When the aqueous [TeO(C<sub>2</sub>H<sub>3</sub>O<sub>2</sub>)(OH)<sub>4</sub>]⁻ ion (octahedral, singlet, ligand bound by 1 carboxyl O; ligand, in any protonation state: acetate) is calculated with B3LYP-D4/C-PCM with 12 explicit outer waters, the mean bond length from Te to the ligand's carboxyl O is 2.161 Å, the mean bond length from Te to oxo is 1.865 Å, the mean bond length from Te to hydroxide is 1.971 Å, the number of hydrogen bonds donated to the outer waters is 3 and the number of hydrogen bonds accepted from the outer waters is 7.